First-principles data

Task: estimate the r2SCAN result for Cu2Bi2HfO4Se2 (I4/mmm).
Answer: a 3.752 Å, c lattice constant 23.88 Å, calculated density 9.341 g cm⁻³, mean NN distance 2.343 Å and average distance d_avg from Se to the 4 nearest atoms 2.494 Å

Q: What does LDA give for Sc5RhAu4(1 1 0) (P4/mmm) (thickness t = 9.4 Å) (remark: doubtful: it includes the strain energy of another functional's geometry)?
A: The surface formation energy is 1.56 J m-2.

Task: estimate the r2SCAN result for arsenic at the sulfur position (As_{S}) in Ag2HgSiSSe3 (Cm) (substitution level 1/4).
Answer: substitution energy E_sub 1.49 eV

Q: What does PBEsol give for a neutral Mg-on-In antisite (site 2 of 2) in MgIn2VO6 (R3) (40-atom cell, from the pure elements)?
A: The energy of formation is -2.70 eV.